{"formula": "monoclinic HfO2(001) on amorphous SiO2", "case": "Hf atom (bonded to 5 O at 1.96 to 2.17 Å; 6.1 Å from the defect's centre; 1.2 Å into the monoclinic HfO2 from the interface) at an O vacancy with added 2 H (charge +4; 0.5 Å into the amorphous SiO2 from the interface) in a stack", "xc": "r2SCAN ΔSCF on HSE06 geometries", "remark": "atoms' shifts narrowly missed their lab check; one small model of the interface; atoms move off their sites; the passivant doesn't stay bonded at the defect; a final state kept from drawing electrons into an empty level; the frozen core made Hf's shifts 21% too large in test molecules", "EB(Hf 4f, with defect) − EB(Hf 4f, same atom without defect) [eV]": 0.99}